## Mn3Fe3Sn2 [Pm]
OFR2 results
remark: doubtful: it includes the strain energy of another functional's geometry
energy relative to the composition-weighted average of Mn3Sn and Fe3Sn in their P63/mmc forms: -0.160 meV per atom